DFT results

RbLaF4 (space group R-3m); r²SCAN+U; K0: 46 GPa
BeSe (space group R3m), Li-on-Be substitution; r²SCAN, against HSE06's band edges; dopant acceptor ionisation energy from the valence-band edge: 0.52 eV; deepest defect level measured from the nearest band edge: 0.52 eV
MgAl2Si34C36 (space group Cm); r²SCANh; E_f: -0.23 eV/atom
Ir₄Ga₃Ge₄ (space group R3̄m); r2SCAN meta-GGA; magnetic moment: 0.00 μB per atom
Ti₁₃O₁₅ (space group Pm3̄n); r2SCAN meta-GGA; K0: 219 GPa
CaMg₃Rh₇P₆ (space group R3̄m); r2SCAN meta-GGA; density: 6.81 g/cm^3; energy above the convex hull of competing phases: 54 meV atom⁻¹; atomization energy per atom: 4.74 eV/atom; DOS(EF): 0.30 per eV per atom
KIr₂O₄ (space group P2₁/m), (001) surface plane; r2SCAN meta-GGA; vacuum work function: 1.09 eV
NaBa31Ti7PN32 (space group P1); r²SCANh; density: 5.60 g/cm^3